{"compound": "Cd4SSe4Zn", "space_group": "No. 8", "method": "MS2", "remark": "doubtful: it includes the strain energy of another functional's geometry", "enthalpy of mixing ΔH_mix from the Cm end members Cd4ZnS5 and Cd4ZnSe5 [meV per atom]": 6.738}